- monoclinic ErCl₃ (C2/m): vdW-DF2 volume per atom 31 Å^3/atom